First-principles data

Calculations on the oxidation of SiH(SiH3)F-SiH3 (a cluster analogue of silicon) at its Si-Si linkage by H2O2 plus NH3 in aqueous media (3 extra explicit H2O, preassociated etchant at 1 mol/L, multistep oxidation) with PBE0-D3(BJ)/SMD//B3LYP-D4 (remark: this method missed its lab check) yield a Gibbs free energy of association of the separated reactants into the reactant complex at 25 °C of 22.0 kJ/mol, a G(adduct intermediate) − G(separated reactants) at 25 °C of 8.0 kJ/mol, a ΔG(TS2) vs. separated reactants (Si–O forming, Si–Si and O–O breaking, 2 H transfers, 25 °C) of 29.5 kJ/mol and a G_rel of the product complex (25 °C, reference: infinitely separated reactants) of -491.7 kJ/mol. With r²SCAN, we obtain for bcc W Σ3 (112)[1-10] symmetric tilt grain boundary containing Al solute (solute concentration at the boundary of 1 atom/0.74 nm²) (remark: only its sign was checked against measurements) a solute-induced change in the work of separation per solute atom in the Rice-Wang model, lowest-energy site on either fracture surface (negative = embrittling) of -1.21 eV and a ΔW_sep per unit area with the solute on its preferred fracture surface, at the most stable site of -0.26 J m-2. With HSE, we obtain for a near-interface V_Ga at Al2SiO5/GaN(0001) (0.8-Å depth in GaN relative to interface 1, (0001) (Ga-polar) GaN face adjoining Al2SiO5, bonded to 3 N plus 1 O atoms) (remark: one site in one model; this method missed its lab check) a (-1/-2) charge transition level above the a-Al2SiO5 VBM of 2.66 eV, a trap level (-1/-2) below E_C of a-Al2SiO5 of 3.06 eV, an ε(-2/-3) − E_VBM, GaN of 2.58 eV, a trap depth below the GaN conduction band edge, -2/-3 transition of 0.63 eV, a (-2/-3) charge transition level above the a-Al2SiO5 VBM of 3.36 eV and a trap level (-2/-3) below E_C of a-Al2SiO5 of 2.35 eV. With harmonic transition-state theory on r2SCAN+rVV10//rev-vdW-DF2, we obtain for the elementary step SiH3Cl* → SiH3* + Cl* on the Si-precovered (7.6 per nm²) Si-terminated IrSi(011) surface, axes b < a < c (supercell area of 1.57 nm²) (remark: the same calculation in rev-vdW-DF2 missed its lab check on clean surfaces' barriers) a 200 °C forward rate constant, log10(k/s⁻¹) of 5.9, a 300 °C forward rate constant, log10(k/s⁻¹) of 6.9, a 400 °C forward rate constant, log10(k/s⁻¹) of 7.7 and a log10 γ at 300 °C, γ = reaction probability per gas-surface collision of -4.8.